Simulation summary

Measurements on bulk USb (NaCl type, Fm-3m) find a band gap of 0 eV (metallic, no gap). PBEsol+SOC predicts that a (110) slab of uranium antimonide (space group Pm-3m) (15.6 Å slab) has a calculated E_gap of 0.00 eV. HSE12s predicts that PbCoIrMn (space group Imm2) has a magnetization M of 1.52 μ_B/atom.